Within DFT-PBEsol, Ga2AlInO6 (R3) (remark: doubtful: it includes the strain energy of another functional's geometry) is found to have an energy of mixing from GaAlO3 and GaInO3 in the R-3 structure of 24.33 meV/atom.